DFT results

| Formula | Symmetry | System | Functional | Result |
|---|---|---|---|---|
| BiNbSe$_{4}$ | - | 2D sheet, +1.5% uniaxial strain in its plane, at right angles to a shortest lattice vector, other dimensions held | DFT (PBE) | WF 5.76 eV |
| Pb$_{2}$CrWTe$_{6}$ | - | 2D sheet | DFT (PBE) | theoretical band-gap energy 0.00 eV |
| L12 YAl$_{3}$ | Pm$\bar{3}$m | - | DFT (PBEsol) | electronic density of states near the Fermi level (within about 0.2 eV) 0.308 states/eV per atom |
| orthorhombic AuAg$_{2}$CuIn$_{12}$ | Pmm2 | at 2 GPa | SCAN | electronic density of states near the Fermi level (within about 0.4 eV) 0.310 states/eV per atom |